DFT results

formula  space group  method  formation energy [eV per atom]
monoclinic ordered Cs2Cd0.5Zn0.5Sn  No. 12  r²SCAN  -0.3
monoclinic Cs3K2VF9  No. 12  r2SCAN+U  -3.1